Simulation summary

Task: estimate the AM05 result for VGa$_2$ [P6$_2$22, no. 180].
Answer: theoretical band gap 0.00 eV

Q: What does PBEsol give for Ta$_2$MoWSi$_2$C$_6$ [Cm, no. 8] (-1.2% biaxial strain parallel to (001))?
A: The theoretical band gap is 0.00 eV.

Task: estimate the HSE06 result for Pb2CSn [Ama2].
Answer: theoretical band gap 0.00 eV

Task: estimate the LDA result for Pd$_7$Ge [Fm$\bar{3}$m, no. 225].
Answer: theoretical band gap 0.00 eV

Q: What does PBEsol give for SrCaPt$_6$In$_4$ [P6/mmm, no. 191]?
A: The theoretical band gap is 0.00 eV.

Q: What does PBEsol give for rammelsbergite (NiAs2) [Pnnm]?
A: The theoretical band gap is 0.00 eV.
In the lab, it shows a band gap of 0.05 eV (β, rammelsbergite, marcasite type, ceramic, approximate thermal gap from 400-500 K data, sintered sample, resistivity versus temperature).

Q: What does HSE06 give for Hf$_2$MoSiC$_4$ [P3m1, no. 156] (P3m1 site ordering, fraction of unlike pairs = 30%)?
A: The theoretical band gap is 0.00 eV.

Task: estimate the r²SCAN result for Nb3MoAl4 [Pmm2].
Answer: theoretical band gap 0.00 eV

Task: estimate the HSE06 result for Ba$_2$In$_6$Cd [P$\bar{3}$m1, no. 164].
Answer: theoretical band gap 0.00 eV

Task: estimate the LDA result for C$_8$H$_2$F$_4$S$_4$ [C2/m, no. 12] (4.5 GPa).
Answer: theoretical band gap 1.51 eV

Q: What does r²SCAN give for PdNiSn$_2$ [P4mm, no. 99] (+4.5% biaxial strain parallel to (001))?
A: The theoretical band gap is 0.00 eV.

Task: estimate the PBEsol result for Cr$_4$BC [I422, no. 97].
Answer: theoretical band gap 0.00 eV

Q: What does LDA give for titanium(IV) nitride [Pnma, no. 62] (in the Zr$_3$N$_4$ lattice) (remark: doubtful: a control may not isolate what it is meant to, or may not be quite as described)?
A: The theoretical band gap is 0.65 eV.
In the lab, unstrained Ti3N4 (phase not stated) shows an optical gap of 0.93 eV.

Q: What does r2SCANh give for LuS$_2$ [P2$_1$/c, no. 14]?
A: The theoretical band gap is 1.00 eV.

Q: What does HSE06 give for ordered Cs$_{0.5}$Rb$_{0.5}$O [C2, no. 5] (C2 site ordering, fraction of unlike pairs = 62%)?
A: The theoretical band gap is 3.31 eV.

Task: estimate the GW (G₀W₀@r2SCAN) result for Y$_4$Hf$_3$Zr$_3$O$_{18}$ [Cm, no. 8].
Answer: theoretical band gap 4.48 eV